| Formula | Space group | Case | Method | Remark | Result |
|---|---|---|---|---|---|
| diamond cubic silicon(001) surface | - | 10.9 Å slab, dangling bonds saturated with H | DFT-PBEsol | - | surface energy relative to the bulk and H2 molecules 0.487 J/m² |
| Hf2Si (dihafnium silicide) | - | slab cut parallel to the (101) plane, thickness ≈ 10 Å, Al substituted for the outermost Si | DFT-PBE | - | calculated band gap 0.0 eV |
| SnPbBr4 | C2/m, no. 12 | nanosheet, N = 2 layers | DFT (LDA) | - | electron affinity 4.7 eV |
| CuAl | - | slab cut parallel to the (11-20) plane, thickness ≈ 8 Å, In substituted for the outermost Al | DFT (LDA) | doubtful | density of states within about 0.2 eV of the Fermi level 0.270 states/eV per atom |
| InGaS3 | R32 | - | PET-MAD-S 1.6 (machine-learned potential) | - | bulk modulus 88 GPa |
| W3TaSe4Te4 | P3m1, no. 156 | Br-on-Te substitution (Br_Te) (site 2 of 4), 1 out of 12 | DFT (LDA) | - | density of states within about 0.4 eV of the Fermi level 0.403 states/eV per atom |
| Au3Cu | P4/mmm | Fe substituting for Cu, 1 in 8 | DFT (LDA) | - | density of states within about 0.4 eV of the Fermi level 0.369 states/eV per atom; spin polarisation near the Fermi level -25.08 %; net spin moment of the cell 3.15 μB; largest spin moment on one atom 3.021 μB |
| Ni4ThYB4C2 | Cmmm, no. 65 | - | DFT-r2SCAN | - | density of states within about 0.4 eV of the Fermi level 0.459 states/eV per atom; energy of mixing from ThNi2B2C and YNi2B2C in the I4/mmm structure 8.194 meV/atom |
| Ti2Hf(11-20) surface | P-6m2, no. 187 | 9.3-Å-thick slab | DFT-PBEsol | - | work function 4.4 eV |
| Al12Mn | Im-3, no. 204 | Si-on-Al substitution (Si_Al), 1 out of 24 | DFT-r2SCAN | - | density of states within about 0.4 eV of the Fermi level 0.277 states/eV per atom |
| Sn3HfO8 | Pmmm, no. 47 | neutral vacancy on the Sn sublattice (V_Sn) (site 3 of 3), 24-atom supercell | DFT-PBE | - | net spin moment of the cell 4 μB; largest spin moment on one atom 0.571 μB |
| InAg3 | - | slab cut parallel to the (111) plane, thickness ≈ 10 Å, Cd substituted for the outermost Ag | DFT (LDA) | - | work function 4.3 eV |